DFT results

ferroelectric Pca21-phase ZrO2 with uncompensated V_O (1.56% of O sites), (001) thin film, ε_biaxial = +2%, Zr32O63 supercell, coherent switching by interchange of the polar and spacer layers by r2SCAN+rVV10 (remark: not checked against measurements; the path passes a structure below both polar states) -> ferroelectric switching energy barrier 28.5 meV per formula unit
wurtzite AlN with Zn on 16.7% of the cation sites and Hf on 16.7% of the cation sites, (0001) film at +3% biaxial strain, one quasi-random Al32Zn8Hf8N48 cell, uniform polarization reversal through the layered hexagonal structure by DFT-PBEsol (remark: not checked against measurements) -> ferroelectric switching energy barrier 121.2 meV per formula unit, energy of the switched state referenced to the as-built state, dopants staying on the same sites -6.6 meV per formula unit, c-axis spontaneous polarization, half the polarization change on switching 100.6 μC/cm2
polar orthorhombic (Pca21) ZrO2 with La on 6.25% of the cation sites and compensating vacancies on 1.56% of the O sites, (001) film at -3% biaxial strain, one quasi-random Zr30La2O63 cell, uniform polarization reversal with the polar and spacer layers swapping roles by DFT (r2SCAN) (remark: not checked against measurements) -> ferroelectric switching energy barrier 48.0 meV per formula unit, energy of the switched state referenced to the as-built state, dopants staying on the same sites 42.6 meV per formula unit, c-axis spontaneous polarization, half the polarization change on switching 51.5 μC/cm2
wurtzite GaN co-doped with Zn (16.7% of cation sites) and Si (16.7% of cation sites), (0001) thin film, +2% epitaxial strain, one Ga32Zn8Si8N48 SQS supercell, lowest unconstrained path found for ferroelectric switching of 48 f.u. by DFT-PBEsol (remark: not checked against measurements) -> ferroelectric switching energy barrier 92.2 meV per formula unit
wurtzite GaN with Zn on 8.33% of the cation sites and Ti on 8.33% of the cation sites, (0001) film at +2% biaxial strain, one quasi-random Ga40Zn4Ti4N48 cell, uniform polarization reversal through the layered hexagonal structure by DFT (r2SCAN) (remark: not checked against measurements) -> ferroelectric switching energy barrier 374.3 meV per formula unit, energy of the switched state referenced to the as-built state, dopants staying on the same sites 1.2 meV per formula unit, c-axis spontaneous polarization, half the polarization change on switching 123.8 μC/cm2
polar orthorhombic (Pca21) Hf0.5Zr0.5O2 with Cr on 12.5% of the cation sites and compensating vacancies on 3.12% of the O sites, stress-free, one quasi-random Hf14Zr14Cr4O62 cell, uniform polarization reversal with oxygen crossing the cation planes, through Pbcm by DFT-PBEsol (remark: not checked against measurements) -> ferroelectric switching energy barrier 176.3 meV per formula unit, energy of the switched state referenced to the as-built state, dopants staying on the same sites 22.5 meV per formula unit, c-axis spontaneous polarization, half the polarization change on switching 78.0 μC/cm2
wurtzite GaN co-doped with Mg (37.5% of cation sites) and W (12.5% of cation sites), zero stress, single Ga24Mg18W6N48 SQS, homogeneous polarization switching via the nonpolar h-BN-like phase by DFT (LDA) (remark: not checked against measurements; an electronic state is unsure) -> ferroelectric switching energy barrier 102.6 meV per formula unit, energy of the switched state referenced to the as-built state, dopants staying on the same sites 17.7 meV per formula unit
polar orthorhombic ZrO2 (space group Pca2_1) with 3.12% of the cations replaced by Zn and 3.12% by W, zero external stress, single Zr30ZnWO64 SQS cell, lowest-lying free (unconstrained) switching path found, 32-f.u. cell by DFT-PBEsol (remark: not checked against measurements) -> ferroelectric switching energy barrier 19.8 meV per formula unit
polar orthorhombic HfO2 (space group Pca2_1) with 6.25% of the cations replaced by Ca and 6.25% by W, stress-free, one Hf28Ca2W2O64 SQS, homogeneous ferroelectric reversal, oxygen shifting across the cation planes via the Pbcm phase by DFT (r2SCAN) (remark: not checked against measurements) -> ferroelectric switching energy barrier 162.9 meV per formula unit, energy of the switched state referenced to the as-built state, dopants staying on the same sites 1.2 meV per formula unit, c-axis spontaneous polarization, half the polarization change on switching 69.7 μC/cm2
wurtzite ZnO with Be on 25% of the cation sites, (0001) film at 0% biaxial strain, one quasi-random Zn36Be12O48 cell, uniform polarization reversal through the layered hexagonal structure by HSE06 on r2SCAN+rVV10 geometries (remark: not checked against measurements) -> ferroelectric switching energy barrier 232.7 meV per formula unit
La-doped polar orthorhombic HfO2 (Pca2₁) with La on 6.25% of cation sites and charge-compensating vacancies on 1.56% of O sites, film orientation (001), biaxial strain -3%, one Hf30La2O63 SQS, switching path: uniform, via Pbcm, oxygen through the cation planes by r2SCAN+rVV10 (remark: not checked against measurements) -> ferroelectric switching energy barrier 117.1 meV per formula unit, energy of the switched state referenced to the as-built state, dopants staying on the same sites 6.6 meV per formula unit, c-axis spontaneous polarization, half the polarization change on switching 63.8 μC/cm2
polar orthorhombic (Pca21) Hf0.5Zr0.5O2 with Si on 3.12% of the cation sites and uncompensated vacancies on 3.12% of the O sites, stress-free, one quasi-random Zr16Hf15SiO62 cell, uniform polarization reversal through the tetragonal structure by DFT (r2SCAN) (remark: not checked against measurements) -> ferroelectric switching energy barrier 36.1 meV per formula unit, energy of the switched state referenced to the as-built state, dopants staying on the same sites 16.2 meV per formula unit, c-axis spontaneous polarization, half the polarization change on switching 48.9 μC/cm2